Computed values

According to r²SCAN+rVV10//rev-vdW-DF2, the reaction Rh(cod)(Cp)* + O* → Rh(cod)* + cyclo[CH(O)CHCHCHCH]* on Rh(100) (cod: 1,5-cyclooctadiene) (remark: the same calculation in rev-vdW-DF2 missed its lab check; the path may rise further; the barrier may be too low, as DFT didn't follow the whole path; only an estimate, as no saddle converged) has an activation barrier from the separately adsorbed reactants of 0.60 eV.